Crystal; Space group; Functional; Atomic volume [A^3/atom]
HgMg3SeTe3; Amm2, #38; hybrid DFT (HSE06); 32.2